dissociative electron attachment to gas-phase ScCl2Br yielding ScCl2⁻ + Br
functional: PBE0-D3(BJ)//ωB97X-D3(BJ)
remark: not checked against measurements
thermochemical onset at 0 K: 3.05 eV

gas-phase DEA reaction AlH2I + e⁻ → AlHI + H⁻
functional: r²SCAN-D4//ωB97X-D3(BJ)
remark: not checked against measurements
thermochemical onset at 0 K: 2.63 eV

the gas-phase dissociative electron attachment e⁻ + GaCl(OEt) → GaCl + OEt⁻
functional: ωB97M-V//ωB97X-D3(BJ)
remark: not checked against measurements
thermochemical onset at 0 K: -0.21 eV

the gas-phase ion-pair formation e⁻ + CH2FO → HCHO⁺ + F⁻ + e⁻, parent molecule: fluoromethoxy radical
functional: PBE0-D3(BJ)//ωB97X-D3(BJ)
remark: not checked against measurements
thermochemical onset at 0 K: 9.50 eV